Relaxed structures from a DFT study of the aqueous equilibrium [Fe(H2O)6]³⁺ + C6H18N4 ⇌ [Fe(C6H19N4)(OH)(H2O)2]³⁺ + 3 H2O; ligand, in any protonation state: triethylenetetramine

They can include metastable forms and fragments. Learned potentials proposed many of the starting structures.

A dissolved species (6 C, 1 Fe, 26 H, 4 N and 4 O atoms, charge +3, sextet), relaxed in B3LYP-D4 in a continuum of water:
41
pbc="F F F"
Fe 0.369 0.963 0.306
N -0.317 0.324 -3.341
C -1.68 -0.098 -2.916
C -2.228 0.699 -1.743
N -1.678 0.39 -0.398
C -1.886 -1.009 0.038
C -1.418 -1.141 1.475
N 0.023 -0.793 1.598
C 0.911 -1.966 1.39
C 2.276 -1.842 2.044
N 3.203 -0.902 1.353
H 0.007 -0.234 -4.139
H 0.381 0.213 -2.54
H -2.352 0.052 -3.771
H -1.639 -1.174 -2.707
H -2.088 1.775 -1.922
H -3.314 0.509 -1.722
H -2.232 0.976 0.233
H -2.949 -1.291 -0.042
H -1.307 -1.677 -0.615
H -1.987 -0.454 2.118
H -1.594 -2.165 1.84
H 0.176 -0.447 2.55
H 0.434 -2.848 1.847
H 1.005 -2.165 0.314
H 2.752 -2.832 2.046
H 2.185 -1.503 3.085
H 3.365 -1.185 0.378
H 4.117 -0.888 1.821
O 0.163 2.838 -0.707
O -0.758 2.143 1.845
O 1.925 1.461 1.312
O 1.176 0.083 -1.161
H 2.135 0.19 -1.252
H 0.12 2.816 -1.677
H -1.546 1.811 2.305
H 2.459 2.166 0.914
H -0.306 1.309 -3.635
H -0.577 3.398 -0.417
H 2.814 0.092 1.347
H -0.139 2.405 2.546

A dissolved species (6 C, 1 Fe, 24 H, 4 N and 3 O atoms, charge +3, sextet), relaxed in B3LYP-D4 in a continuum of water:
38
pbc="F F F"
Fe 0.626 -0.277 0.143
N -1.876 -2.235 1.881
C -2.412 -2.108 0.491
C -2.632 -0.652 0.102
N -1.471 -0.001 -0.556
C -1.722 1.456 -0.72
C -0.471 2.163 -1.203
N 0.62 1.843 -0.264
C 1.973 2.296 -0.638
C 2.954 1.66 0.334
N 2.727 0.196 0.341
H -2.593 -1.99 2.575
H -1.057 -1.589 2.035
H -1.707 -2.608 -0.186
H -3.363 -2.653 0.462
H -3.492 -0.599 -0.584
H -2.895 -0.061 0.992
H -1.394 -0.407 -1.495
H -2.56 1.626 -1.415
H -2.015 1.851 0.264
H -0.643 3.25 -1.252
H -0.178 1.82 -2.206
H 0.386 2.243 0.652
H 2.045 3.395 -0.611
H 2.172 1.964 -1.668
H 2.77 2.034 1.352
H 3.991 1.904 0.06
H 3.118 -0.231 1.185
H 3.199 -0.245 -0.454
O 1.101 -0.701 -1.946
O 0.965 -2.366 0.146
O 0.123 -0.337 1.939
H -1.576 -3.197 2.08
H 0.6 -1.404 -2.392
H 1.18 0.021 -2.591
H 1.098 -2.791 1.01
H 1.602 -2.769 -0.467
H 0.81 -0.503 2.605

A dissolved species (6 C, 1 Fe, 24 H, 4 N and 3 O atoms, charge +3, sextet), relaxed in B3LYP-D4 in a continuum of water:
38
pbc="F F F"
Fe -1.183 0.313 -0.916
N -3.118 -0.58 -0.901
C -3.186 -1.609 0.161
C -2.602 -1.002 1.423
N -1.223 -0.517 1.142
C -0.186 -1.509 1.52
C 1.205 -1.222 0.978
N 1.709 0.141 1.336
C 3.1 0.45 0.865
C 3.238 0.588 -0.641
N 2.595 1.824 -1.173
H -3.314 -0.987 -1.82
H -3.835 0.137 -0.746
H -4.221 -1.942 0.332
H -2.593 -2.476 -0.165
H -2.599 -1.728 2.25
H -3.204 -0.135 1.733
H -1.078 0.325 1.705
H -0.16 -1.59 2.619
H -0.482 -2.488 1.119
H 1.221 -1.301 -0.114
H 1.911 -1.953 1.392
H 1.051 0.855 0.938
H 3.406 1.375 1.372
H 3.749 -0.366 1.208
H 4.308 0.637 -0.88
H 2.808 -0.265 -1.183
H 3.022 2.671 -0.778
H 1.559 1.85 -0.952
O 0.017 1.657 -0.299
O -0.271 -0.836 -2.011
O -2.134 1.776 -2.143
H 1.689 0.255 2.359
H 2.703 1.877 -2.194
H -0.346 2.463 0.101
H 0.648 -0.634 -2.251
H -1.536 2.462 -2.485
H -2.668 1.484 -2.902

A dissolved species (6 C, 1 Fe, 26 H, 4 N and 4 O atoms, charge +3, sextet), relaxed in B3LYP-D4 in a continuum of water:
41
pbc="F F F"
Fe 1.939 0.176 -1.605
N 2.324 -1.953 -1.22
C 2.318 -2.612 0.107
C 1.101 -2.269 0.959
N 1.316 -1.014 1.744
C 0.152 -0.492 2.521
C -1.096 -0.156 1.724
N -0.889 0.929 0.717
C -2.106 1.699 0.343
C -3.132 0.816 -0.354
N -4.286 1.649 -0.792
H 1.648 -2.426 -1.828
H 3.235 -2.116 -1.657
H 3.242 -2.337 0.636
H 2.336 -3.704 -0.028
H 0.903 -3.07 1.682
H 0.211 -2.142 0.331
H 1.748 -0.259 1.122
H 0.515 0.396 3.058
H -0.122 -1.255 3.263
H -1.848 0.191 2.445
H -1.505 -1.027 1.198
H -0.203 1.605 1.077
H -2.523 2.148 1.256
H -1.774 2.503 -0.33
H -3.53 0.038 0.309
H -2.708 0.344 -1.25
H -4 2.389 -1.451
H -4.753 2.108 0.004
O 2.658 0.632 0.102
O 1.367 2.323 -1.909
O 3.028 0.233 -3.114
O 0.048 -0.071 -1.585
H 2.603 0.142 -3.981
H 2.108 2.949 -1.851
H 2.65 1.578 0.314
H -0.28 -0.979 -1.658
H 2.059 -1.203 2.43
H -0.467 0.517 -0.184
H -4.994 1.073 -1.269
H 0.706 2.649 -1.276

A dissolved species (6 C, 1 Fe, 24 H, 4 N and 3 O atoms, charge +3, sextet), relaxed in B3LYP-D4 in a continuum of water:
38
pbc="F F F"
Fe -0.278 0.744 -0.096
N -1.017 2.471 0.991
C -1.012 2.265 2.459
C -1.253 0.791 2.75
N -0.264 0.03 1.965
C -0.388 -1.438 1.959
C 0.558 -1.977 0.902
N 0.247 -1.38 -0.425
C 1.275 -1.768 -1.422
C 0.885 -1.537 -2.875
N 1.169 -0.157 -3.365
H -0.492 3.311 0.736
H -1.972 2.611 0.649
H -1.77 2.892 2.953
H -0.023 2.563 2.837
H -1.156 0.583 3.828
H -2.259 0.484 2.428
H 0.668 0.265 2.324
H -0.143 -1.865 2.945
H -1.431 -1.701 1.727
H 1.595 -1.706 1.153
H 0.499 -3.075 0.845
H -0.647 -1.776 -0.735
H 1.464 -2.848 -1.312
H 2.214 -1.249 -1.179
H 1.46 -2.224 -3.509
H -0.184 -1.733 -3.041
H 2.168 0.07 -3.282
H 0.92 -0.066 -4.357
O -2.309 0.164 -0.355
O 1.773 1.206 0.181
O -0.254 1.538 -1.789
H 0.622 0.572 -2.824
H -2.681 -0.593 0.128
H -2.583 0.056 -1.282
H 2.235 1.439 -0.642
H 2.353 0.576 0.644
H 0.014 2.462 -1.912

A dissolved species (6 C, 1 Fe, 26 H, 4 N and 4 O atoms, charge +3, sextet), relaxed in B3LYP-D4 in a continuum of water:
41
pbc="F F F"
Fe -0.001 0.859 -2.058
N 1.836 1.894 -1.47
C 2.07 2.615 -0.199
C 1.948 1.72 1.026
N 0.538 1.615 1.513
C 0.278 0.644 2.619
C 0.807 -0.764 2.419
N 0.206 -1.555 1.3
C -1.254 -1.855 1.427
C -1.713 -2.897 0.423
N -1.854 -2.345 -0.954
H 2.575 1.194 -1.597
H 1.959 2.554 -2.243
H 1.368 3.459 -0.138
H 3.087 3.036 -0.202
H 2.545 2.121 1.855
H 2.315 0.713 0.793
H -0.126 1.479 0.692
H -0.806 0.654 2.794
H 0.769 1.036 3.52
H 0.605 -1.319 3.345
H 1.892 -0.775 2.257
H 0.404 -1.128 0.351
H -1.42 -2.244 2.44
H -1.81 -0.914 1.316
H -2.694 -3.28 0.732
H -1.01 -3.741 0.376
H -0.98 -1.835 -1.263
H -2.632 -1.676 -1.005
O -0.973 1.754 -0.7
O -1.994 0.322 -2.922
O 0.496 1.178 -3.837
O 0.429 -0.867 -1.359
H -0.211 1.255 -4.496
H -2.763 0.252 -2.333
H -1.935 1.661 -0.644
H 1.142 -1.351 -1.804
H 0.264 2.54 1.869
H 0.715 -2.45 1.28
H -2.051 -3.093 -1.631
H -2.021 -0.464 -3.491

A dissolved species (6 C, 1 Fe, 24 H, 4 N and 3 O atoms, charge +3, sextet), relaxed in B3LYP-D4 in a continuum of water:
38
pbc="F F F"
Fe 1.385 -0.111 -1.357
N -2.831 0.645 -0.63
C -3.107 0.092 0.729
C -2.81 -1.392 0.83
N -1.359 -1.761 0.755
C -0.483 -1.322 1.896
C 0.314 -0.044 1.673
N 1.536 -0.221 0.848
C 2.592 0.773 1.172
C 2.276 2.09 0.485
N 2.141 1.828 -0.968
H -2.932 1.668 -0.638
H -1.863 0.404 -0.969
H -2.537 0.686 1.454
H -4.174 0.241 0.937
H -3.192 -1.761 1.791
H -3.313 -1.944 0.023
H -1.32 -2.786 0.703
H 0.197 -2.156 2.114
H -1.134 -1.186 2.769
H 0.62 0.296 2.676
H -0.301 0.756 1.239
H 1.919 -1.154 1.031
H 3.548 0.375 0.801
H 2.676 0.908 2.262
H 1.324 2.501 0.847
H 3.065 2.829 0.683
H 3.059 1.863 -1.424
H 1.571 2.545 -1.425
O 2.665 -1.386 -1.675
O 1.43 0.597 -3.423
O -0.455 -0.503 -1.47
H -3.49 0.269 -1.325
H -0.96 -1.419 -0.163
H 2.438 -2.201 -2.151
H 1.623 -0.11 -4.062
H 0.612 1.018 -3.738
H -0.73 -0.925 -2.301

A dissolved species (6 C, 1 Fe, 26 H, 4 N and 4 O atoms, charge +3, sextet), relaxed in B3LYP-D4 in a continuum of water:
41
pbc="F F F"
Fe -0.126 0.484 -0.865
N -3.34 -1.293 -1.404
C -3.303 -1.621 0.049
C -1.9 -1.769 0.613
N -1.199 -0.479 0.846
C -0.207 -0.556 1.943
C 1.045 -1.26 1.457
N 1.568 -0.624 0.214
C 2.91 -0.009 0.381
C 2.921 1.348 1.078
N 2.872 2.471 0.093
H -2.93 -2.05 -1.966
H -4.308 -1.17 -1.726
H -3.841 -2.569 0.184
H -3.86 -0.833 0.576
H -1.286 -2.414 -0.032
H -2.009 -2.286 1.58
H -1.908 0.208 1.12
H 0.028 0.471 2.253
H -0.63 -1.088 2.811
H 1.809 -1.242 2.247
H 0.827 -2.315 1.237
H 1.71 -1.378 -0.459
H 3.368 0.078 -0.615
H 3.539 -0.699 0.963
H 3.843 1.469 1.66
H 2.07 1.464 1.759
H 2.611 3.357 0.541
H 3.789 2.612 -0.348
O -0.072 -1.269 -2.137
O -0.317 2.233 0.412
O 1.218 1.48 -1.783
O -1.762 0.849 -1.785
H 0.866 2.072 -2.466
H -1.137 2.402 0.905
H -2.796 -0.4 -1.62
H -0.709 -1.208 -2.869
H -2.189 1.682 -1.53
H 2.182 2.252 -0.686
H -0.126 3.055 -0.069
H 0.782 -1.456 -2.562

A dissolved species (6 C, 1 Fe, 22 H, 4 N and 2 O atoms, charge +3, doublet), relaxed in B3LYP-D4 in a continuum of water:
35
pbc="F F F"
Fe 0.334 -0.726 0.107
N 2.113 0.074 -0.361
C 2.281 1.436 0.214
C 1.436 1.506 1.471
N 0.092 0.919 1.187
C -0.89 1.835 0.532
C -0.81 1.67 -0.975
N -0.681 0.221 -1.313
C -1.968 -0.502 -1.556
C -2.546 -0.943 -0.226
N -1.437 -1.541 0.561
H 2.253 0.093 -1.376
H 2.834 -0.557 0.005
H 1.957 2.17 -0.532
H 3.338 1.632 0.443
H 1.887 0.904 2.272
H 1.325 2.538 1.834
H -0.308 0.631 2.086
H -1.884 1.571 0.909
H -0.684 2.875 0.823
H -1.701 2.09 -1.463
H 0.068 2.18 -1.387
H -0.132 0.156 -2.177
H -2.661 0.145 -2.112
H -1.734 -1.375 -2.181
H -2.953 -0.096 0.338
H -3.356 -1.671 -0.374
H -1.629 -1.473 1.565
H -1.356 -2.543 0.357
O 1.11 -1.69 1.664
O 0.72 -2.332 -1.003
H 1.13 -2.659 1.589
H 1.959 -1.427 2.059
H 1.648 -2.578 -1.151
H 0.244 -2.531 -1.827

A dissolved species (6 C, 1 Fe, 24 H, 4 N and 3 O atoms, charge +3, doublet), relaxed in B3LYP-D4 in a continuum of water:
38
pbc="F F F"
Fe 0.595 0.526 -0.068
N 1.349 2.236 0.668
C 0.228 3.048 1.222
C -1.023 2.774 0.399
N -1.164 1.3 0.33
C -2.197 0.736 -0.561
C -1.935 -0.758 -0.612
N -0.505 -0.969 -0.978
C -0.117 -2.405 -1.058
C -0.221 -3.226 0.215
N 0.833 -2.895 1.21
H 2.07 2.092 1.381
H 1.803 2.735 -0.102
H 0.07 2.733 2.262
H 0.48 4.118 1.218
H -1.913 3.225 0.862
H -0.926 3.161 -0.625
H -1.341 0.955 1.28
H -2.098 1.199 -1.554
H -3.205 0.952 -0.176
H -2.594 -1.261 -1.336
H -2.111 -1.198 0.379
H -0.411 -0.649 -1.946
H 0.906 -2.453 -1.458
H -0.776 -2.887 -1.798
H -0.109 -4.285 -0.053
H -1.191 -3.105 0.713
H 0.773 -1.862 1.469
H 0.726 -3.458 2.062
O 0.578 -0.269 1.585
O 2.46 -0.116 -0.488
O 0.689 1.445 -1.859
H 1.774 -3.078 0.839
H 1.386 -0.044 2.076
H 2.54 -0.986 -0.914
H 3.059 -0.147 0.277
H 1.532 1.344 -2.331
H -0.013 1.471 -2.53

A dissolved species (6 C, 1 Fe, 22 H, 4 N and 2 O atoms, charge +3, doublet), relaxed in B3LYP-D4 in a continuum of water:
35
pbc="F F F"
Fe 0.622 -0.171 0.418
N 1.966 -1.005 -0.819
C 1.953 -0.282 -2.125
C 0.541 0.222 -2.38
N 0.118 0.916 -1.136
C -1.283 1.377 -1.037
C -1.49 1.78 0.415
N -0.942 0.721 1.323
C -1.912 -0.326 1.746
C -2.043 -1.348 0.634
N -0.674 -1.641 0.119
H 1.758 -1.999 -0.959
H 2.904 -0.975 -0.407
H 2.645 0.567 -2.042
H 2.298 -0.936 -2.936
H -0.16 -0.601 -2.58
H 0.507 0.918 -3.231
H 0.723 1.74 -1.035
H -1.945 0.563 -1.353
H -1.452 2.231 -1.711
H -0.929 2.702 0.624
H -2.551 1.961 0.638
H -0.604 1.189 2.17
H -2.883 0.128 1.992
H -1.509 -0.793 2.655
H -2.649 -0.967 -0.196
H -2.515 -2.271 0.999
H -0.279 -2.446 0.616
H -0.731 -1.932 -0.862
O 1.937 1.271 0.841
O 1.286 -1.231 1.971
H 2.78 1.006 1.248
H 0.721 -1.401 2.743
H 2.168 -1.013 2.318
H 1.624 2.045 1.339

A dissolved species (6 C, 1 Fe, 22 H, 4 N and 2 O atoms, charge +3, doublet), relaxed in B3LYP-D4 in a continuum of water:
35
pbc="F F F"
Fe -0.309 0.202 0.661
N 0.66 -1.33 1.531
C 0.599 -2.59 0.743
C -0.612 -2.502 -0.167
N -0.65 -1.139 -0.777
C 0.302 -0.941 -1.916
C 1.576 -0.296 -1.402
N 1.17 0.823 -0.511
C 0.794 2.054 -1.283
C -0.325 2.778 -0.567
N -1.297 1.743 -0.137
H 1.632 -1.082 1.741
H 0.2 -1.456 2.437
H 0.525 -3.46 1.41
H 1.525 -2.689 0.165
H -1.54 -2.636 0.405
H -0.585 -3.264 -0.959
H -1.599 -0.992 -1.137
H 0.508 -1.902 -2.406
H -0.197 -0.288 -2.643
H 2.192 -0.991 -0.822
H 2.191 0.082 -2.233
H 1.951 1.056 0.112
H 0.451 1.735 -2.274
H 1.68 2.69 -1.414
H 0.037 3.306 0.325
H -0.802 3.518 -1.226
H -1.853 1.428 -0.941
H -1.967 2.132 0.534
O -1.906 -0.306 1.762
O 0.296 1.318 2.185
H -2.629 -0.823 1.366
H -2.335 0.434 2.226
H -0.07 1.105 3.061
H 0.384 2.285 2.149

A dissolved species with 12 outer waters (6 C, 1 Fe, 48 H, 4 N and 15 O atoms, charge +3, sextet), relaxed in B3LYP-D4 in a continuum of water:
74
pbc="F F F"
Fe -0.31 -0.174 1.08
N -1.243 1.299 2.376
C -1.115 0.937 3.804
C -1.164 -0.578 3.938
N -0.143 -1.137 3.036
C -0.172 -2.594 2.829
C 0.808 -2.927 1.72
N 0.475 -2.182 0.477
C 1.581 -2.299 -0.506
C 1.176 -2.066 -1.953
N 1.011 -0.636 -2.313
H -0.816 2.212 2.194
H -2.228 1.368 2.097
H -1.903 1.407 4.411
H -0.144 1.31 4.161
H -0.991 -0.886 4.982
H -2.146 -0.963 3.626
H 0.786 -0.888 3.398
H 0.101 -3.136 3.75
H -1.195 -2.887 2.553
H 1.823 -2.634 2.021
H 0.818 -4.01 1.519
H -0.347 -2.633 0.063
H 1.981 -3.325 -0.455
H 2.392 -1.619 -0.207
H 1.959 -2.477 -2.604
H 0.236 -2.583 -2.186
H 1.892 -0.113 -2.185
H 0.68 -0.519 -3.292
O -2.191 -1.027 0.818
O 1.606 0.589 1.36
O -0.447 0.825 -0.521
H 0.318 -0.143 -1.695
H -2.312 -1.526 -0.044
H -2.916 -0.344 0.833
H 2.147 0.732 0.535
H 2.195 0.19 2.068
H 0.123 1.616 -0.636
O -1.213 3.69 -2.574
H -1.702 4.521 -2.667
H -1.869 3.011 -2.267
O -3.928 1.004 0.743
H -4.878 0.817 0.696
H -3.66 1.294 -0.165
O -2.707 1.621 -1.625
H -1.869 1.291 -1.186
H -2.861 0.953 -2.331
O 2.845 1.176 -0.96
H 2.303 1.985 -1.117
H 3.767 1.473 -0.933
O 1.038 3.224 -1.029
H 0.248 3.536 -1.527
H 0.941 3.51 -0.094
O -2.713 -0.472 -3.464
H -3.418 -0.633 -4.109
H -1.887 -0.332 -3.994
O 0.053 2.653 -4.78
H 0.99 2.876 -4.676
H -0.397 3.063 -4.001
O -0.343 -0.02 -4.733
H -0.207 -0.377 -5.623
H -0.188 0.962 -4.802
O 2.97 -0.536 3.298
H 3.543 0.066 3.796
H 3.577 -1.197 2.878
O -2.399 -2.327 -1.469
H -3.148 -2.941 -1.509
H -2.535 -1.695 -2.219
O 0.971 3.348 1.743
H 1.351 2.445 1.753
H 1.574 3.889 2.275
O 4.569 -2.311 1.962
H 4.8 -3.112 2.458
H 4.054 -2.632 1.205

A dissolved species with 12 outer waters (6 C, 1 Fe, 46 H, 4 N and 14 O atoms, charge +3, doublet), relaxed in B3LYP-D4 in a continuum of water:
71
pbc="F F F"
Fe 0.011 0.749 -0.443
N 1.414 -0.379 -1.324
C 1.921 0.315 -2.539
C 0.777 1.11 -3.149
N 0.187 1.896 -2.04
C -1.076 2.62 -2.295
C -1.569 3.1 -0.935
N -1.481 1.996 0.069
C -2.709 1.181 0.238
C -2.821 0.215 -0.928
N -1.47 -0.358 -1.194
H 1.023 -1.302 -1.571
H 2.19 -0.569 -0.685
H 2.724 0.997 -2.23
H 2.336 -0.405 -3.258
H 0.005 0.451 -3.572
H 1.13 1.779 -3.948
H 0.889 2.601 -1.77
H -1.783 1.941 -2.787
H -0.903 3.471 -2.971
H -0.919 3.91 -0.577
H -2.598 3.484 -0.994
H -1.24 2.409 0.978
H -3.597 1.827 0.306
H -2.605 0.633 1.184
H -3.163 0.729 -1.833
H -3.536 -0.586 -0.706
H -1.391 -1.28 -0.759
H -1.37 -0.538 -2.196
O 1.406 1.875 0.444
O -0.105 -0.272 1.183
H 2.255 1.42 0.699
H -0.784 -0.991 1.358
H 0.72 -0.501 1.691
H 1.02 2.265 1.284
O 2.032 -0.759 2.673
H 2.77 -0.305 2.193
H 2.33 -1.662 2.858
O 2.183 4.042 -1.166
H 2.092 3.376 -0.454
H 3.057 3.875 -1.551
O -3.639 -3.067 -0.016
H -3.951 -3.954 0.219
H -3.201 -3.172 -0.9
O -2.611 -2.163 4.285
H -2.974 -1.301 4.544
H -1.921 -2.345 4.944
O 0.57 -3.593 0.903
H 1.298 -3.039 1.224
H -0.244 -3.172 1.273
O 4.816 -0.811 -0.83
H 4.647 -0.459 -1.718
H 4.46 -1.714 -0.854
O -1.698 -2.261 1.696
H -2.441 -2.538 1.098
H -2.05 -2.235 2.617
O 0.301 -3.082 -1.758
H 0.421 -3.328 -0.803
H 0.873 -3.687 -2.254
O 0.524 0.841 4.38
H 1.084 0.219 3.863
H -0.29 0.348 4.566
O 3.706 0.683 1.138
H 4.144 0.161 0.416
H 4.388 1.259 1.514
O -2.356 -3.234 -2.423
H -2.523 -4.06 -2.9
H -1.387 -3.237 -2.223
O 0.111 2.799 2.537
H 0.223 2.13 3.262
H 0.37 3.652 2.917
